DFT results

We ran r2SCAN+rVV10 on the reaction [C6H6O3P]* + Ru(tmm)(CO)3 → [C6H6O3P]Ru(tmm)(CO)2* + CO (Ru(tmm)(CO)3 = tricarbonyl(trimethylenemethane)ruthenium) at a full inhibitor layer of phenylphosphonic acid (bound by PhPO3H2 + OH* → PC6H6O3* + H2O; 3.4 per nm²) on a-SiO2 with an OH site density of 4.1 sites/nm² (cell footprint 1.45 nm²) (remark: an unconfirmed saddle; one patch of a glass that a learned potential made; the slab has a lower form) and found that its reacting Ru···O separation at the transition state is 2.94 Å and its reacting Ru···C separation at the transition state is 2.94 Å.